crystal  case  theory  remark  result
Ga-Zn-O in the amorphous phase (Ga:Zn at. ratio 1:1)  Ga atom (bonded to 4 O; 3.19 Å from the defect) at an O vacancy holding one H (charge +1; as H on metal; the missing O was bonded to 2 Ga and 1 Zn; nearest metals Ga at 1.8 Å, Zn at 2.1 Å, Ga at 2.8 Å, Zn at 2.9 Å and Ga at 3.2 Å)  DFT-r2SCAN  such values missed their lab check; a learned potential made the glass  ⁷¹Ga quadrupolar coupling constant C_Q 14.3 MHz; electric field gradient asymmetry parameter 0.40
In-Ga-O in the amorphous phase (In:Ga at. ratio 1:2)  Ga atom (bonded to 4 O; to 5 O without the defect; 2.58 Å from the defect) at an O vacancy (charge +2; the missing O was bonded to 1 In and 2 Ga; nearest metals In at 2.4 Å, Ga at 2.5 Å, Ga at 2.6 Å, Ga at 2.8 Å and Ga at 3.2 Å)  HSE06 on r2SCAN geometries  such values missed their lab check; a learned potential made the glass; includes a lasting rearrangement of the glass; the sign means little, as η is near 1  ⁷¹Ga quadrupolar coupling constant C_Q -26.4 MHz
In-Ga-O in the amorphous phase (In:Ga at. ratio 1:5)  Ga atom (bonded to 5 O; 3.97 Å from the defect) at interstitial H (charge -1; as a hydroxyl; nearest metals Ga at 2.6 Å, In at 2.7 Å, Ga at 2.8 Å, Ga at 2.9 Å and Ga at 3.2 Å)  DFT-r2SCAN  such values missed their lab check; a learned potential made the glass; metals trap two of the electrons, and in HSE06 such forms are almost never as stable as charge +1; includes a lasting rearrangement of the glass; the sign means little, as η is near 1  ⁷¹Ga quadrupolar coupling constant C_Q -21.7 MHz; electric field gradient asymmetry parameter 0.92
In-Ga-Zn oxide (amorphous, 2:3:1 metal atomic ratio)  Ga atom (bonded to 4 O; 3.07 Å from the defect) at interstitial H (charge +1; as a hydroxyl; nearest metals Zn at 2.5 Å, In at 2.7 Å, Zn at 2.7 Å, In at 2.8 Å and Ga at 3.1 Å)  HSE06 on r2SCAN geometries  such values missed their lab check; a learned potential made the glass; includes a lasting rearrangement of the glass  ⁷¹Ga quadrupolar coupling constant C_Q -10.2 MHz
Ga-Zn-O in the amorphous phase (Ga:Zn at. ratio 5:1)  Ga atom (bonded to 5 O; 3.61 Å from the defect) at interstitial H (charge -1; as a hydroxyl; nearest metals Ga at 2.5 Å, Zn at 2.5 Å, Ga at 2.6 Å, Ga at 2.7 Å and Ga at 2.9 Å)  HSE06 on r2SCAN geometries  such values missed their lab check; a learned potential made the glass; metals trap two of the electrons  ⁷¹Ga quadrupolar coupling constant C_Q 18.2 MHz
non-crystalline Ga₂O₃  Ga atom (bonded to 5 O at 1.85 to 2.06 Å), melt-quench model no. 6, without defects  LAK on r2SCAN geometries  such values missed their lab check; a learned potential made the glass  ⁷¹Ga quadrupolar coupling constant C_Q -11.2 MHz
amorphous Ga-Zn oxide (Ga:Zn = 2:1)  Ga atom (with a share of the trapped electrons; neighbours O at 1.85 and 1.95 Å; nearest metal Zn at 2.43 Å; 3.57 Å from the defect) at interstitial H (charge -1; as a hydroxyl; nearest metals Ga at 2.4 Å, Zn at 2.4 Å, Zn at 2.5 Å, Ga at 3.0 Å and Ga at 3.4 Å)  LAK on r2SCAN geometries  such values missed their lab check; a learned potential made the glass; metals trap two of the electrons; includes a lasting rearrangement of the glass  ⁷¹Ga quadrupolar coupling constant C_Q 46.5 MHz; electric field gradient asymmetry parameter 0.85
amorphous In-Ga-Zn oxide (In:Ga:Zn = 1:4:1)  Ga atom (bonded to 4 O; 3.72 Å from the defect) at an O vacancy (charge 0; the missing O was bonded to 1 In, 2 Ga and 1 Zn; nearest metals Ga at 1.5 Å, Zn at 1.8 Å, In at 2.3 Å, Ga at 2.8 Å and Zn at 3.1 Å)  DFT-r2SCAN  such values missed their lab check; a learned potential made the glass  ⁷¹Ga quadrupolar coupling constant C_Q 5.1 MHz; electric field gradient asymmetry parameter 0.73